A neutral vacancy on the rubidium sublattice in tetragonal Rb2KMnF6 (I4/m) (calculated in a cell of 30 atoms) was studied in LDA, where its calculated largest spacing between adjacent energy levels near the Fermi level equals 1.499 eV and its calculated E_LUMO − E_HOMO equals 0.000 eV.

Within HSE, monoclinic YO2(010) (C2/m) (9.3 Å thick layer) is found to have a mean NN distance of 1.938 Å, a height difference between the highest and lowest nuclei in the film of 7.421 Å and a shortest interatomic contact of 1.440 Å.

A magnesium atom occupying a calcium lattice site in cubic Ca3YAu4 (Im-3m) (1/12 substitution) was studied in AM05 (remark: doubtful: it includes the strain energy of another functional's geometry), where its substitution energy E_sub equals 0.5 eV.

Within r2SCAN+D3(BJ), the (110) surface of K3NbSe2Te2 (Fmm2) (12.1 Å film) is found to have a VBM depth below vacuum of 5.4 eV.

A neutral vacancy on the bromine sublattice (site 1 of 2) in orthorhombic Rb4AuBr3 (Cmmm) (32-atom host supercell, chemical potentials taken from the elemental phases) was studied in SevenNet-0 (machine-learned potential), where its formation enthalpy equals 2.7 eV.

A neutral Mg-on-Hf antisite in Mg3Hf2TiN6 (C2/m) (36-atom cell) was studied in r²SCAN, where its average outward relaxation of the first-neighbor shell around the defect equals 0.042 Å and its maximum change in position of a host atom equals 0.142 Å.

monoclinic YAgSSe (P21) was studied in r²SCAN, where its enthalpy of formation equals -1.5 eV per atom.

monoclinic PdPtGe2S8 (C2/m) was studied in LDA (remark: doubtful: it relaxed to a cell whose proportions differ from the given one's by over 8%), where its mean atomic volume equals 17 Å3/atom.

Within r²SCAN, a neutral vacancy on the germanium sublattice in half-Heusler NbIrGe (F-43m) (calculated in a cell of 48 atoms) is found to have a total spin magnetic moment of the cell of 2 Bohr magnetons and a max. atomic spin moment ms of 0.141 Bohr magnetons.

Within r²SCAN, monoclinic Y4Si5Ge (C2/m) is found to have an average distance between Ge and its 8 nearest neighbours of 2.894 Å and an average distance between Si and its 8 nearest neighbours of 2.840 Å.

Within PET-OMat-S (machine-learned potential), tetragonal W2RuPt (I4/mmm) is found to have a compression modulus of 299 GPa.

The (010) surface of In3AsS2 (Immm) (11.1 Å film) was studied in r²SCAN (remark: doubtful), where its density of electronic states g(E) within roughly 0.2 eV on either side of the Fermi level equals 0.186 states/eV per atom.